Simulation summary

At the HSE level, Ta3Zr2CN4 [P3m1] shows a formation energy of -1.08 eV/atom.
At the PET-OMat-S (machine-learned potential) level, Cd4Mg4Se7Te [Pmm2] shows a formation energy of -0.90 eV/atom.
According to BEEF-vdW, RuCo4NiAl2 [R-3m] (remark: doubtful: it includes the strain energy of another functional's geometry) has a formation energy of -0.19 eV/atom.
At the SevenNet-0+D3(BJ) (machine-learned potential) level, NaHfPO5 [C2/c] shows a formation energy of -2.86 eV/atom.
At the PET-OMat-S (machine-learned potential) level, Nb5W4 [P-3m1] shows a formation energy of -0.02 eV/atom.
According to MACE-MPA-0 (machine-learned potential), YLuH2O2S2 [Pm] has a formation energy of -2.15 eV/atom.
According to LDA, Ti2Cu6B [Fm-3m] (remark: doubtful: it includes the strain energy of another functional's geometry) has a formation energy of 0.13 eV/atom.
At the HSE level, MgHgSe2 [I-42d] shows a formation energy of -0.86 eV/atom.
At the SevenNet-0 (machine-learned potential) level, HfIrNi [Cmcm] shows a formation energy of -0.68 eV/atom.
According to TM, RbReO3Cl [P21/m] (remark: doubtful: it includes the strain energy of another functional's geometry) has a formation energy of -1.43 eV/atom.
According to GGA-PBEsol, Au3NiIn2 [P3m1] has a formation energy of 0.03 eV/atom.
According to PET-OMat-S (machine-learned potential), La5InSe4 [I4/m] has a formation energy of -1.66 eV/atom.
According to r²SCAN, Fe6SnSi [P4/mmm] (remark: doubtful: it includes the strain energy of another functional's geometry) has a formation energy of -0.01 eV/atom.
According to PET-OMat-S (machine-learned potential), Sc5SnSe4 [I4/m] has a formation energy of -1.39 eV/atom.
At the OFR2 level, ZrIn2Ga [I4/mmm] shows a formation energy of -0.38 eV/atom.
According to HSE, Ge3Si2C [P3m1] (remark: doubtful: it includes the strain energy of another functional's geometry) has a formation energy of 0.44 eV/atom.
According to r²SCAN, ZnVO3 [C2/c] (spin-polarized, FM) has a formation energy of -2.24 eV/atom.
At the LDA level, Pd3Ni3Ag2AuGa6 [R3] (remark: doubtful: it includes the strain energy of another functional's geometry) shows a formation energy of -0.32 eV/atom.
According to r²SCAN, In7GaAs4Sb4 [Pm] has a formation energy of -0.29 eV/atom.
At the r²SCAN level, Ti7Ru [I4/mmm] shows a formation energy of -0.13 eV/atom.
At the MACE-MPA-0 (machine-learned potential) level, Li2BaSiSe4 [I-42m] shows a formation energy of -1.23 eV/atom.
At the vdW-DF2 level, Ti3PtS8 [P-3m1] shows a formation energy of -1.22 eV/atom.
At the SevenNet-0 (machine-learned potential) level, La2AuCdSi2 [P-6m2] shows a formation energy of -0.69 eV/atom.
According to HSE06+D3(BJ), C8O4Te2 [Pca21] (remark: doubtful: it includes the strain energy of another functional's geometry) has a formation energy of 0.10 eV/atom.